Crystal, Space group, System, Theory, Remark, Result, experiment
MoS2, -, "two-dimensional structure, uniaxial strain of +1% parallel to the shortest primitive vector, no Poisson relaxation", PBE, doubtful, hole mass (harmonic mean over directions) 2.729 m_e, -
fluorite-type PtSn2, -, "(001) biaxial strain, ε_∥ = -2.4%, ε_⊥ = 0", PET-OMat-S (machine-learned potential), -, "energy relative to the unstrained cell 17.34 meV/atom; mean in-plane stress, positive in tension -5.264 GPa", -
rhombohedral ScZrH4, "R-3m, #166", -, PET-MAD-S 1.6 (machine-learned potential), -, bulk modulus 89 GPa, -
cubic Ge3As4, "I-43d, #220", -, PBEsol, -, volume 22.1 Å³/atom, -
Al3P2As, P3m1, -, mBJ, -, calculated band gap 2.08 eV, -
zinc-blende AlAs, "F-43m, #216", -0.75% biaxial strain parallel to (001), PBE, -, static dielectric constant 11.5, "unstrained AlAs (zincblende, F-43m): static permittivity 10.1 (300 K)"
SbFeO3, R3m, -, revTPSS, -, magnetic moment 0.00 μB/atom, -
orthorhombic YAgSTe, "Pmm2, #25", "(001) biaxial strain, ε_∥ = +2%, ε_⊥ = 0", r2SCAN, -, mean distance to the nearest neighbour 2.689 Å; shortest distance from Ag to its first shell of neighbours 2.582 Å; longest distance from Ag to its first shell of neighbours 2.937 Å, -